Relaxed structures from a DFT study of interstitial Al at the C core of the Lomer edge dislocation in SiC (F-43m)

They can include metastable forms and reference structures, such as a clean host or a free molecule. Learned potentials proposed many of the starting structures, and made any amorphous part.

The defect in the dipole's cell (AlC280Si280, charge +3), relaxed in r2SCAN:
561
Lattice="15.3561 -15.482 -1.5404 15.3562 15.482 1.5401 0 0 12.3218" pbc="T T T"
Si 15.324 -13.821 0.002
C 13.92 -12.654 0
C 16.968 -12.729 -0.001
Si 15.749 -9.398 0
Si 18.826 -9.45 0
Si 12.744 -9.312 0.003
Si 9.732 -9.195 0.004
C 20.431 -8.359 0
C 14.28 -8.264 0
C 17.315 -8.307 -0.001
C 8.187 -8.196 0
C 11.274 -8.207 0.001
Si 6.649 -5.16 0
Si 9.726 -5.16 0
Si 12.734 -5.071 0
Si 15.727 -4.992 0
Si 18.809 -4.957 -0.002
Si 21.948 -4.916 0.007
Si 25.139 -4.915 0.006
C 8.188 -4.178 -0.001
C 5.178 -4.06 0
C 11.198 -4.06 -0.001
C 14.166 -3.907 0
C 17.216 -3.861 -0.001
C 20.346 -3.786 -0.002
C 26.742 -3.786 -0.002
C 23.544 -3.726 0.02
Si 7.038 -1.04 -0.001
Si 9.338 -1.041 -0.001
Si 4.18 -0.679 0
Si 12.196 -0.68 0
Si 1.134 -0.586 0.001
Si 15.242 -0.586 0
Si 18.327 -0.52 0.005
Si 28.761 -0.52 0.005
Si 21.436 -0.356 0.072
Si 25.652 -0.356 0.072
C 15.068 -14.908 1.54
Si 14.081 -11.561 1.542
Si 17.126 -11.635 1.54
C 18.759 -10.565 1.54
C 15.666 -10.492 1.539
C 12.68 -10.377 1.539
Si 8.188 -7.178 1.541
Si 11.274 -7.183 1.541
Si 14.288 -7.195 1.54
Si 17.322 -7.197 1.539
Si 20.428 -7.217 1.542
Si 23.544 -7.223 1.541
C 6.64 -6.177 1.54
C 9.735 -6.178 1.54
C 12.779 -6.119 1.54
C 15.789 -6.083 1.54
C 18.868 -6.075 1.539
C 21.985 -6.044 1.544
Si 8.188 -3.174 1.54
Si 5.252 -3.017 1.54
Si 11.123 -3.017 1.54
Si 14.036 -2.823 1.54
Si 17.084 -2.763 1.542
Si 20.232 -2.678 1.55
Si 26.856 -2.678 1.549
Si 23.543 -2.544 1.548
C 6.772 -2.049 1.539
C 9.604 -2.05 1.539
C 3.929 -1.76 1.54
C 12.446 -1.76 1.54
C 15.463 -1.672 1.54
C 18.553 -1.612 1.54
C 28.535 -1.612 1.54
C 21.753 -1.478 1.548
C 25.335 -1.478 1.547
Si 6.235 1.431 1.54
Si 10.14 1.43 1.54
Si 3.051 1.594 1.54
Si 13.324 1.594 1.54
Si 16.408 1.66 1.542
C 8.187 2.404 1.539
C 4.778 2.651 1.54
C 11.597 2.651 1.54
C 14.763 2.753 1.539
C 17.811 2.827 1.54
C 20.697 3.043 1.535
C 26.39 3.044 1.535
C 23.544 3.31 1.525
Si 6.62 5.934 1.54
Si 9.755 5.934 1.54
Si 12.906 6.032 1.54
Si 15.982 6.084 1.54
Si 18.988 6.17 1.543
Si 21.999 6.286 1.544
C 8.188 7.105 1.54
C 11.301 7.123 1.54
C 14.417 7.175 1.539
C 17.451 7.218 1.54
C 20.458 7.275 1.541
Si 18.997 10.411 1.54
Si 12.923 10.525 1.538
Si 16.004 10.49 1.54
C 14.516 11.621 1.54
C 17.566 11.575 1.54
Si 19.419 1.767 1.555
Si 27.669 1.767 1.555
Si 22.245 2.099 1.568
Si 24.843 2.099 1.568
Si 15.322 -13.821 3.08
C 13.919 -12.654 3.08
C 16.969 -12.728 3.08
Si 15.749 -9.398 3.079
Si 18.826 -9.449 3.08
Si 12.74 -9.316 3.08
Si 9.729 -9.204 3.08
C 20.431 -8.357 3.081
C 14.278 -8.267 3.08
C 17.314 -8.306 3.079
C 8.187 -8.199 3.08
C 11.27 -8.211 3.08
Si 6.649 -5.159 3.08
Si 9.726 -5.159 3.08
Si 12.734 -5.071 3.08
Si 15.727 -4.991 3.08
Si 18.811 -4.955 3.081
Si 21.959 -4.888 3.081
Si 25.128 -4.888 3.081
C 8.188 -4.178 3.08
C 5.178 -4.059 3.08
C 11.197 -4.06 3.08
C 14.165 -3.907 3.08
C 17.214 -3.862 3.08
C 20.336 -3.794 3.081
C 26.752 -3.794 3.081
C 23.544 -3.689 3.079
Si 7.038 -1.04 3.08
Si 9.337 -1.041 3.08
Si 4.18 -0.679 3.08
Si 12.195 -0.68 3.08
Si 1.133 -0.585 3.081
Si 15.242 -0.585 3.081
Si 18.34 -0.517 3.083
Si 28.748 -0.516 3.083
Si 21.529 -0.363 3.095
Si 25.558 -0.363 3.095
C 5.896 0.375 3.08
C 10.479 0.374 3.08
C 2.798 0.512 3.08
C 13.577 0.512 3.08
C 16.663 0.573 3.08
C 19.756 0.671 3.081
C 27.331 0.672 3.081
C 22.725 1.059 3.074
C 24.362 1.059 3.074
Si 8.187 3.569 3.08
Si 4.907 3.755 3.08
Si 11.468 3.755 3.08
Si 14.606 3.847 3.08
Si 17.65 3.92 3.082
Si 20.603 4.106 3.084
Si 26.484 4.107 3.084
Si 23.544 4.291 3.082
C 6.596 4.778 3.08
C 9.779 4.778 3.08
C 12.972 4.917 3.08
C 16.066 4.99 3.08
C 19.052 5.105 3.079
C 22.014 5.263 3.077
C 25.073 5.264 3.077
Si 11.303 8.265 3.082
Si 14.41 8.285 3.079
Si 17.444 8.287 3.081
Si 20.458 8.299 3.081
C 9.746 9.438 3.084
C 12.863 9.406 3.079
C 15.943 9.399 3.08
C 18.952 9.363 3.081
Si 14.648 12.719 3.082
Si 17.695 12.659 3.08
C 16.268 13.81 3.08
C 15.068 -14.909 4.62
Si 14.081 -11.561 4.618
Si 17.126 -11.635 4.619
C 18.759 -10.565 4.62
C 15.666 -10.491 4.62
C 12.68 -10.376 4.621
Si 8.188 -7.178 4.618
Si 11.273 -7.183 4.618
Si 14.287 -7.195 4.619
Si 17.322 -7.197 4.62
Si 20.431 -7.211 4.62
Si 23.544 -7.216 4.62
C 6.64 -6.178 4.619
C 9.735 -6.178 4.619
C 12.779 -6.119 4.619
C 15.788 -6.084 4.619
C 18.866 -6.078 4.62
C 21.989 -6.036 4.62
Si 8.188 -3.174 4.62
Si 5.252 -3.017 4.62
Si 11.123 -3.017 4.62
Si 14.037 -2.823 4.62
Si 17.087 -2.762 4.62
Si 20.242 -2.671 4.62
Si 26.846 -2.671 4.62
Si 23.543 -2.537 4.62
C 6.772 -2.049 4.62
C 9.604 -2.05 4.62
C 3.93 -1.76 4.62
C 12.446 -1.76 4.62
C 15.463 -1.672 4.62
C 18.555 -1.613 4.62
C 28.532 -1.613 4.62
C 21.765 -1.481 4.62
C 25.322 -1.481 4.62
Si 6.235 1.431 4.62
Si 10.14 1.431 4.62
Si 3.051 1.594 4.62
Si 13.324 1.594 4.62
Si 16.409 1.661 4.62
Si 19.426 1.762 4.62
Si 27.662 1.763 4.62
Si 22.249 2.089 4.62
Si 24.839 2.089 4.62
C 8.187 2.404 4.62
C 4.779 2.652 4.62
C 11.597 2.651 4.62
C 14.763 2.753 4.62
C 17.812 2.828 4.62
C 20.698 3.044 4.62
C 26.389 3.045 4.62
C 23.544 3.315 4.62
Si 6.621 5.936 4.621
Si 9.754 5.936 4.62
Si 12.905 6.033 4.62
Si 15.982 6.084 4.62
Si 18.991 6.165 4.62
Si 22.002 6.277 4.62
C 8.188 7.107 4.621
C 11.3 7.124 4.621
C 14.417 7.175 4.62
C 17.454 7.215 4.62
C 20.461 7.271 4.62
Si 18.998 10.411 4.62
Si 12.92 10.526 4.621
Si 16.004 10.491 4.62
C 14.518 11.62 4.62
C 17.567 11.575 4.62
Si 21.529 -0.363 6.145
Si 25.558 -0.363 6.145
Si 15.324 -13.821 6.157
C 13.92 -12.654 6.16
C 16.968 -12.729 6.16
Si 15.75 -9.397 6.16
Si 18.826 -9.449 6.159
Si 12.744 -9.312 6.157
Si 9.732 -9.195 6.155
C 20.431 -8.357 6.159
C 14.28 -8.264 6.159
C 17.315 -8.306 6.161
C 8.187 -8.196 6.159
C 11.274 -8.207 6.159
Si 6.649 -5.16 6.16
Si 9.726 -5.16 6.16
Si 12.734 -5.071 6.159
Si 15.727 -4.991 6.159
Si 18.811 -4.955 6.159
Si 21.959 -4.888 6.158
Si 25.128 -4.888 6.158
C 8.188 -4.178 6.16
C 5.178 -4.06 6.16
C 11.197 -4.06 6.16
C 14.165 -3.908 6.16
C 17.214 -3.862 6.16
C 20.336 -3.794 6.159
C 26.752 -3.794 6.159
C 23.544 -3.689 6.161
Si 7.038 -1.04 6.16
Si 9.337 -1.041 6.16
Si 4.18 -0.679 6.16
Si 12.195 -0.68 6.16
Si 1.133 -0.585 6.159
Si 15.242 -0.585 6.159
Si 18.34 -0.517 6.156
Si 28.748 -0.516 6.156
C 5.896 0.375 6.16
C 10.479 0.374 6.16
C 2.798 0.512 6.16
C 13.577 0.512 6.16
C 16.663 0.573 6.16
C 19.756 0.671 6.158
C 27.332 0.671 6.158
C 22.725 1.059 6.166
C 24.362 1.059 6.165
Si 8.187 3.57 6.16
Si 4.907 3.755 6.16
Si 11.468 3.755 6.16
Si 14.606 3.847 6.16
Si 17.65 3.92 6.158
Si 20.603 4.106 6.156
Si 26.484 4.107 6.156
Si 23.544 4.291 6.158
C 6.596 4.779 6.16
C 9.779 4.778 6.16
C 12.972 4.917 6.16
C 16.065 4.99 6.16
C 19.052 5.105 6.161
C 22.014 5.263 6.163
C 25.073 5.264 6.163
Si 11.3 8.271 6.16
Si 14.409 8.285 6.16
Si 17.444 8.287 6.159
Si 20.458 8.299 6.158
C 9.743 9.446 6.16
C 12.865 9.404 6.16
C 15.943 9.398 6.16
C 18.953 9.363 6.159
Si 14.645 12.72 6.16
Si 17.695 12.659 6.16
C 16.268 13.81 6.16
C 15.068 -14.909 7.7
Si 14.083 -11.56 7.698
Si 17.126 -11.635 7.7
C 18.759 -10.565 7.7
C 15.667 -10.492 7.7
C 12.686 -10.37 7.698
Si 8.188 -7.177 7.699
Si 11.274 -7.182 7.699
Si 14.288 -7.194 7.7
Si 17.322 -7.196 7.701
Si 20.429 -7.217 7.698
Si 23.544 -7.223 7.698
C 6.64 -6.178 7.7
C 9.735 -6.178 7.7
C 12.78 -6.119 7.7
C 15.789 -6.083 7.7
C 18.868 -6.075 7.701
C 21.985 -6.044 7.696
Si 8.188 -3.174 7.7
Si 5.252 -3.017 7.7
Si 11.123 -3.017 7.7
Si 14.036 -2.824 7.7
Si 17.084 -2.764 7.698
Si 20.232 -2.678 7.69
Si 26.856 -2.678 7.69
Si 23.543 -2.544 7.691
C 6.772 -2.049 7.7
C 9.604 -2.05 7.7
C 3.929 -1.76 7.7
C 12.446 -1.76 7.7
C 15.463 -1.672 7.7
C 18.553 -1.612 7.699
C 28.535 -1.612 7.699
C 21.752 -1.477 7.692
C 25.335 -1.478 7.692
Si 6.235 1.431 7.7
Si 10.14 1.43 7.7
Si 3.051 1.594 7.7
Si 13.324 1.594 7.7
Si 16.408 1.66 7.698
Si 19.419 1.767 7.685
Si 27.669 1.767 7.684
Si 22.245 2.099 7.672
Si 24.843 2.099 7.672
C 8.187 2.404 7.7
C 4.778 2.651 7.7
C 11.597 2.651 7.7
C 14.763 2.753 7.7
C 17.811 2.827 7.7
C 20.698 3.043 7.705
C 26.39 3.044 7.705
C 23.544 3.31 7.715
Si 6.621 5.936 7.7
Si 9.754 5.936 7.7
Si 12.905 6.033 7.7
Si 15.982 6.084 7.7
Si 18.988 6.17 7.697
Si 21.999 6.286 7.696
C 8.188 7.107 7.699
C 11.3 7.124 7.699
C 14.416 7.175 7.701
C 17.451 7.218 7.699
C 20.458 7.275 7.699
Si 18.998 10.411 7.7
Si 12.92 10.526 7.699
Si 16.004 10.491 7.7
C 14.518 11.62 7.7
C 17.567 11.574 7.7
Si 15.326 -13.821 9.241
C 13.921 -12.656 9.241
C 16.968 -12.729 9.24
Si 15.75 -9.398 9.241
Si 18.826 -9.45 9.24
Si 12.744 -9.311 9.241
Si 9.733 -9.194 9.241
C 20.431 -8.359 9.24
C 14.28 -8.264 9.241
C 17.315 -8.307 9.241
C 8.188 -8.196 9.241
C 11.274 -8.206 9.241
Si 6.649 -5.16 9.241
Si 9.726 -5.16 9.241
Si 12.734 -5.071 9.241
Si 15.727 -4.992 9.24
Si 18.809 -4.957 9.242
Si 21.948 -4.916 9.233
Si 25.139 -4.915 9.233
C 8.188 -4.178 9.241
C 5.177 -4.06 9.241
C 11.198 -4.06 9.241
C 14.166 -3.907 9.24
C 17.216 -3.861 9.24
C 20.346 -3.786 9.241
C 26.742 -3.786 9.241
C 23.544 -3.726 9.219
Si 7.038 -1.04 9.241
Si 9.338 -1.041 9.24
Si 4.18 -0.68 9.24
Si 12.196 -0.68 9.24
Si 1.134 -0.586 9.239
Si 15.242 -0.586 9.239
Si 18.327 -0.52 9.234
Si 28.761 -0.52 9.234
Si 21.436 -0.356 9.168
Si 25.652 -0.355 9.167
C 5.895 0.374 9.241
C 10.48 0.374 9.241
C 2.797 0.512 9.241
C 13.578 0.511 9.241
C 16.664 0.573 9.241
C 19.747 0.675 9.238
C 27.341 0.675 9.237
Si 8.187 3.569 9.24
Si 4.907 3.755 9.24
Si 11.468 3.755 9.24
Si 14.605 3.846 9.24
Si 17.649 3.921 9.238
Si 20.594 4.123 9.23
Si 26.493 4.123 9.23
Si 23.544 4.321 9.23
C 6.596 4.778 9.24
C 9.779 4.778 9.24
C 12.972 4.917 9.24
C 16.065 4.99 9.241
C 19.045 5.112 9.238
C 22.008 5.274 9.238
C 25.079 5.275 9.238
Si 11.303 8.265 9.238
Si 14.409 8.285 9.241
Si 17.443 8.287 9.24
Si 20.457 8.3 9.24
C 9.746 9.438 9.236
C 12.863 9.406 9.241
C 15.942 9.399 9.241
C 18.952 9.363 9.24
Si 14.648 12.719 9.238
Si 17.695 12.659 9.24
C 16.268 13.81 9.24
C 22.699 1.068 9.274
C 24.389 1.068 9.274
C 15.068 -14.909 10.781
Si 14.083 -11.56 10.783
Si 17.126 -11.635 10.781
C 18.759 -10.565 10.781
C 15.666 -10.492 10.781
C 12.686 -10.37 10.783
Si 8.188 -7.177 10.782
Si 11.274 -7.182 10.782
Si 14.288 -7.195 10.781
Si 17.321 -7.198 10.781
Si 20.427 -7.22 10.781
C 6.64 -6.178 10.781
C 9.735 -6.178 10.781
C 12.78 -6.119 10.781
C 15.789 -6.083 10.781
C 18.867 -6.077 10.781
C 21.986 -6.045 10.781
Si 8.188 -3.174 10.781
Si 5.251 -3.017 10.781
Si 11.124 -3.017 10.781
Si 14.039 -2.824 10.781
Si 17.089 -2.767 10.781
Si 20.229 -2.689 10.781
Si 23.542 -2.725 10.781
Si 26.86 -2.689 10.781
C 6.771 -2.049 10.781
C 9.605 -2.05 10.781
C 3.927 -1.76 10.781
C 12.448 -1.76 10.781
C 15.469 -1.672 10.781
C 18.568 -1.609 10.781
C 28.52 -1.609 10.781
C 21.825 -1.419 10.781
C 25.264 -1.418 10.781
Al 23.546 -0.145 10.781
Si 6.235 1.431 10.781
Si 10.14 1.43 10.781
Si 3.051 1.594 10.781
Si 13.324 1.593 10.781
Si 16.406 1.66 10.781
Si 19.415 1.769 10.781
Si 27.673 1.769 10.781
Si 22.221 2.185 10.781
Si 24.867 2.186 10.781
C 8.187 2.404 10.781
C 4.778 2.651 10.781
C 11.597 2.651 10.781
C 14.763 2.753 10.781
C 17.81 2.826 10.781
C 20.671 3.07 10.781
C 26.417 3.07 10.781
C 23.544 3.354 10.781
Si 6.62 5.934 10.78
Si 9.755 5.934 10.78
Si 12.905 6.032 10.78
Si 15.982 6.084 10.781
Si 18.987 6.171 10.781
Si 21.998 6.288 10.781
C 8.188 7.105 10.78
C 11.301 7.123 10.78
C 14.417 7.175 10.781
C 17.451 7.218 10.781
C 20.457 7.275 10.781
Si 18.997 10.411 10.781
Si 12.923 10.525 10.782
Si 16.004 10.49 10.781
C 14.516 11.621 10.781
C 17.566 11.575 10.781
C 5.895 0.374 12.321
C 10.48 0.374 12.321
C 2.797 0.512 12.321
C 13.578 0.511 12.321
C 16.664 0.573 12.321
C 19.747 0.675 12.324
C 27.341 0.675 12.324
C 22.699 1.068 12.288
C 24.389 1.068 12.287
Si 8.187 3.569 12.321
Si 4.907 3.755 12.321
Si 11.468 3.754 12.321
Si 14.605 3.846 12.321
Si 17.649 3.921 12.323
Si 20.594 4.123 12.332
Si 26.493 4.123 12.332
Si 23.544 4.321 12.332
C 6.596 4.778 12.321
C 9.779 4.778 12.321
C 12.972 4.916 12.321
C 16.065 4.99 12.321
C 19.045 5.112 12.323
C 22.008 5.274 12.323
C 25.079 5.274 12.323
Si 8.188 8.255 12.321
Si 11.304 8.262 12.321
Si 14.41 8.284 12.321
Si 17.444 8.287 12.322
Si 20.457 8.3 12.322
C 9.746 9.437 12.321
C 12.864 9.405 12.321
C 15.942 9.399 12.321
C 18.952 9.363 12.321
Si 14.643 12.715 12.321
Si 17.692 12.658 12.321
C 16.262 13.81 12.321
